| Compound | Space group | System | Theory | Remark | Total magnetization of the cell [μB] | Largest local spin magnetic moment μ<sub>spin</sub> [μB] |
|---|---|---|---|---|---|---|
| rubidium potassium manganese fluoride Rb<sub>2</sub>KMnF<sub>6</sub> | #87 | point defect V<sub>F</sub> (q = 0) (6-fold site), 30-atom cell | DFT-PBEsol | - | 13 | 3.744 |
| InGa3Se4 | - | neutral In vacancy in a sheet, 32-atom cell | DFT-PBEsol | doubtful | 0.498 | 0.076 |
| GaAl5As4Sb2 | P3m1 | neutral As vacancy (site 3 of 4), 48-atom cell | DFT-r2SCAN | doubtful: the moment doesn't fit the electron count, so bands are partly filled on this k-mesh | 0.778 | 0.085 |
| anticotunnite dilithium oxide | - | point defect P<sub>O</sub>, 25% P | r2SCAN+D3(BJ) | doubtful | 0.250 | 0.114 |
| lanthanum gold oxide LaAuO<sub>3</sub> | #11 | point defect Mg<sub>Au</sub>, 1 in 6 | DFT-r2SCAN | - | 1 | 0.162 |
| strontium calcium oxide SrCa<sub>3</sub>O<sub>4</sub> | #221 | point defect Ag<sub>Sr</sub>, 1 in 4 | MGGAC | - | 1.02 | 0.364 |
| yttrium scandium aluminum oxide YSc<sub>2</sub>AlO<sub>6</sub> | #146 | point defect V<sub>Sc</sub> (q = 0) (site 2 of 2), 40-atom cell | DFT-r2SCAN | - | 3 | 0.453 |
| calcium metavanadate (CaV<sub>2</sub>O<sub>6</sub>) | #12 | point defect Ga<sub>V</sub>, 1 in 6 | DFT-PBEsol | doubtful | 2 | 0.991 |